{"compound": "monoclinic Hg2TeO4", "space_group": "#13", "method": "MACE-MPA-0+D3(BJ) (machine-learned potential)", "formation energy [eV per atom]": -0.7}